First-principles data

crystal, space group, theory, energy of mixing from In3Ga4SbAs6 and In3Al4SbAs6 in the Cm structure [meV/atom]
In3Al2Ga2SbAs6, Cm, N12, -1.046